First-principles data

β-CuPd was studied in DFT (r2SCAN) (remark: not checked against measurements), where its squared Drude plasma energy equals 35.8 eV².
Within DFT (PBEsol), tetragonal Al5Ni2Zr (I4/mmm) (remark: not checked against measurements) is found to have a squared Drude plasma energy (along a) of 21.3 eV² and a squared Drude plasma energy (along c) of 7.89 eV².
Within r2SCAN + SOC, L12 NbZn3 (Pm-3m) (remark: not checked against measurements) is found to have a squared Drude plasma energy of 21.2 eV².
Within r2SCAN + SOC, hexagonal Au2Nb (P6/mmm) (remark: not checked against measurements; the lattice has imaginary phonons at 295 K in one or more functionals) is found to have a squared Drude plasma energy (along a) of 8.79 eV² and a squared Drude plasma energy (along c) of 47.2 eV².
LiIrAl2 (Fm-3m) was studied in RPBE (remark: not checked against measurements), where its squared Drude plasma energy equals 48.2 eV².
Within RPBE, niobium tin carbide MAX phase (P63/mmc) (remark: not checked against measurements) is found to have a squared Drude plasma energy (along a) of 34.9 eV² and a squared Drude plasma energy (along c) of 16.9 eV².
Within DFT (r2SCAN), 6R-CaSi2 (R-3m) (remark: not checked against measurements) is found to have a squared Drude plasma energy (along a) of 8.08 eV² and a squared Drude plasma energy (along c) of 4.92 eV².
L21 AgAuZn2 was studied in r2SCAN + SOC (remark: not checked against measurements), where its squared Drude plasma energy equals 82.4 eV².
cubic Laves phase Al2La was studied in DFT (PBEsol) (remark: not checked against measurements), where its squared Drude plasma energy equals 14.0 eV².
Within DFT (PBEsol), cubic GaLi2Pt (F-43m) (remark: not checked against measurements) is found to have a squared Drude plasma energy of 55.2 eV².
Within DFT (r2SCAN), LiPdIn2 (Fm-3m) (remark: not checked against measurements) is found to have a squared Drude plasma energy of 49.3 eV².
Within r2SCAN + SOC, D022 niobium trialuminide (I4/mmm) (D0₂₂ phase) (remark: not checked against measurements) is found to have a squared Drude plasma energy (along a) of 2.12 eV² and a squared Drude plasma energy (along c) of 2.28 eV².
Within RPBE, Ni2ZrAl (Fm-3m) (remark: not checked against measurements; the lattice has imaginary phonons at 295 K in one or more functionals) is found to have a squared Drude plasma energy of 18.9 eV².
Within DFT (r2SCAN), ZrIr (Cmcm) (remark: not checked against measurements) is found to have a squared Drude plasma energy (along a) of 34.2 eV², a squared Drude plasma energy (along b) of 5.80 eV² and a squared Drude plasma energy (along c) of 14.6 eV².
Within r2SCAN + SOC, Pd2Si (P-62m) (remark: not checked against measurements) is found to have a squared Drude plasma energy (along a) of 17.3 eV² and a squared Drude plasma energy (along c) of 25.3 eV².
half-Heusler MgPtSb was studied in DFT (PBEsol) (remark: not checked against measurements), where its squared Drude plasma energy equals 37.7 eV².